Computed values

rhombohedral CdCl₂(0001)/TiO₂(101) (I4₁/amd) heterojunction
functional: r²SCAN+rVV10 with HSE06 band edges
valence band offset (film relative to the substrate): -0.00771 eV
conduction band offset (film relative to the substrate): 1.26 eV

trigonal MgBr₂(0001)/trigonal Tm₂O₂S(0001) heterojunction, coincidence cell 2
functional: r²SCAN+rVV10 with HSE06 band edges
remark: 4f levels left out
valence band offset (film relative to the substrate): -2.03 eV
conduction band offset (film relative to the substrate): -0.705 eV

monoclinic ZnSiO₃(100)/TiO₂(101) (P4₂/mnm) heterojunction
functional: r²SCAN+rVV10 with HSE06 band edges
valence band offset (film relative to the substrate): -1.41 eV
conduction band offset (film relative to the substrate): 0.761 eV

cubic NaF(100)/zircon-type ThSiO₄(110) heterojunction
functional: r²SCAN+rVV10 with HSE06 band edges
valence band offset (film relative to the substrate): -2.52 eV
conduction band offset (film relative to the substrate): -0.491 eV

Fm-3m CdF2(111) on C2/c Ta2O5(110), fit 2
functional: r²SCAN+rVV10 with HSE06 band edges
valence band offset (film relative to the substrate): -2.50 eV
conduction band offset (film relative to the substrate): -1.96 eV

cubic Na₂S(111)/tetragonal PbTiO₃(100) heterojunction
functional: r²SCAN+rVV10 with HSE06 band edges
valence band offset (film relative to the substrate): 0.334 eV
conduction band offset (film relative to the substrate): 1.06 eV

rhombohedral Ga₂O₃(011̄2)/tetragonal Si₃Ge(112) [diamond structure (110)] heterojunction
functional: r²SCAN+rVV10 with HSE06 band edges
valence band offset (film relative to the substrate): -3.78 eV
conduction band offset (film relative to the substrate): 0.0270 eV

cubic InP(111)A/hexagonal CdS(0001)B heterojunction, coincidence cell 2
functional: r²SCAN+rVV10 with HSE06 band edges
valence band offset (film relative to the substrate): 0.609 eV
conduction band offset (film relative to the substrate): -0.200 eV
expt.: the interface of InP with CdS: valence band offset = 0.77 eV (InP's edge is the higher, (110) face, crystalline CdS on InP(110), photoemission), conduction band offset = 0.3 eV (in size, (100) face, crystalline CdS on InP(100), photoemission)

cubic perovskite KTaO₃(110)/orthorhombic perovskite KNbO₃(010) heterojunction
functional: r²SCAN+rVV10 with HSE06 band edges
valence band offset (film relative to the substrate): 0.0601 eV
conduction band offset (film relative to the substrate): 0.199 eV

cubic NaCl(100)/orthorhombic InGaN₂(010) [wurtzite (10-10)] heterojunction
functional: r²SCAN+rVV10 with HSE06 band edges
valence band offset (film relative to the substrate): -2.51 eV
conduction band offset (film relative to the substrate): 2.58 eV

tetragonal MgF₂(100)/rhombohedral RbDyO₂(0001) heterojunction
functional: r²SCAN+rVV10 with HSE06 band edges
remark: 4f levels left out
valence band offset (film relative to the substrate): -8.42 eV
conduction band offset (film relative to the substrate): -3.82 eV

Fm-3m NaF(100) on F-43m AlP(110)
functional: r²SCAN+rVV10 with HSE06 band edges
valence band offset (film relative to the substrate): -4.83 eV
conduction band offset (film relative to the substrate): 1.74 eV